Crystal	System	Theory	Remark	Isotropic hyperfine parameter a for ²⁷Al [MHz]	²⁷Al dipolar hyperfine coupling b (A∥ = a_iso + 2b) [MHz]
aluminium nitride	V_N-Zr_Al, charge +1, spin 1/2, about Cs symmetry, nucleus: Al with 4 N at 1.89 to 1.90 Å, 3.19 Å from the atom with the most spin	r²SCAN on HSE06 geometries	the isotropic part lacks core polarization	8.18	0.87